{"formula": "monoclinic HfO2", "sg": "P21/c", "case": "vacancy of Hf next to a vacancy of O, on the O site with 3 Hf neighbours at a mean 2.08 Å, net spin 2 μB at charge +2 and 1 μB at charge +1", "xc": "r2SCAN meta-GGA", "remark": "one charge would lose its carrier to a band", "mass-weighted structural difference ΔQ = (Σ m_i ΔR_i²)^½ between charge states +2 and +1 [amu^½ Å]": 2.89, "ΔR_max between charge states +2 and +1 [Å]": 0.15}
{"formula": "MgO", "sg": "Fm-3m", "case": "Nb on Mg's site, net spin 2 μB at charge +1 and 3 μB at charge 0", "xc": "HISS", "mass-weighted structural difference ΔQ = (Σ m_i ΔR_i²)^½ between charge states +1 and 0 [amu^½ Å]": 1.09, "ΔR_max between charge states +1 and 0 [Å]": 0.10}